Calculated properties

Calculations on V_O near the a-SiO2/a-InGaZnO4 interface (site with 1 In, 1 Si and 1 Zn neighbors in amorphous SiO2, 0.3 Å away from interface 1) with TASK (remark: one site in one model; shallow levels aren't counted; a nearby site is lower; a lower state of another sort isn't counted) yield a stable charge with the Fermi level at the VBM of amorphous InGaZnO4 of 2 e and a stable charge with the Fermi level at the CBM of amorphous InGaZnO4 of 0.00 e.

With HISS, we obtain for In_Al defect near the interface between amorphous Al2O3 and the amorphous InGaZnO4 beneath it (site in the amorphous InGaZnO4 film, 0.2 Å off interface 1, CN = 5 (O)) (remark: one site in one model; shallow levels aren't counted) a stable charge with the Fermi level at the VBM of amorphous InGaZnO4 of 2 e and a stable charge with the Fermi level at the CBM of amorphous InGaZnO4 of 0.00 e.